1. cubic BN (boron nitride) [#216], nitrogen recoil atom, bonded to 4 B, 184-atom cell at 0 K, kicked about 3° off [100], 52° from pointing at a bonded neighbour, on a line that passes 0.2 Å from the N atom 3.6 Å ahead: r²SCAN molecular dynamics (remark: not checked against measurements) stored energy E_stored of the relaxed displacement damage from a primary knock-on atom of 29.7 eV 15.45 eV
2. w-aluminium nitride, H-vacancy pair (H_i–v_N), charge -1, C1 but nearly Cs symmetry, local vibrational mode: the 3rd highest of 3: DFT-r2SCAN harmonic vibrational wavenumber 1145 cm-1